- alpha-quartz silicon dioxide (space group P3_221), defect pair of substitutional F on the O site and a Si-site vacancy, charge -2, spin 1/2, about C1 symmetry, nucleus: Si with 4 O at 1.61 to 1.62 Å, 4.23 Å from the atom with the most spin: DD-PBE0 on HSE06 geometries (remark: HSE06, which gave the structure, may spread the hole too far; the isotropic part lacks core polarization) ²⁹Si isotropic hyperfine coupling constant -3.42 MHz, ²⁹Si anisotropic hyperfine parameter b (with A∥ = a + 2b) -0.52 MHz
- silicon-I, defect pair of a vacancy and H in an interstitial position, charge 0, spin 1/2, about Cs symmetry, nucleus: Si with 3 Si at 2.35 to 2.49 Å, 3.72 Å from the atom with the most spin, mean of 2 alike: DD-PBE0 on HSE06 geometries (remark: the isotropic part lacks core polarization) ²⁹Si isotropic hyperfine coupling constant -28.3 MHz, ²⁹Si anisotropic hyperfine parameter b (with A∥ = a + 2b) -1.92 MHz
- β-silicon nitride (space group P6_3/m), defect pair of antisite Si on the N sublattice and H in an interstitial position, charge -1, spin 1/2, on the N site with 3 Si at a mean 1.74 Å, about C1 symmetry, nucleus: Si with 3 N at 1.77 to 1.78 Å and 1 Si at 2.22 Å, 2.22 Å from the atom with the most spin: r2SCAN on HSE06 geometries (remark: this charge is never the stable one; the isotropic part lacks core polarization) ²⁹Si isotropic hyperfine coupling constant -388 MHz, ²⁹Si anisotropic hyperfine parameter b (with A∥ = a + 2b) -20.1 MHz
- 4H-silicon carbide, defect pair of substitutional B on the C site and substitutional B on the C site, 4H polytype, charge +1, spin 1/2, on the quasi-cubic site of C and the quasi-cubic site of C, about C1 symmetry, nucleus: Si with 3 C at 1.88 to 1.89 Å and 1 B at 1.95 Å, 3.46 Å from the atom with the most spin: PBEsol on HSE06 geometries (remark: probably depends on the cell's size; the isotropic part lacks core polarization) ²⁹Si isotropic hyperfine coupling constant 5.11 MHz, ²⁹Si anisotropic hyperfine parameter b (with A∥ = a + 2b) -3.17 MHz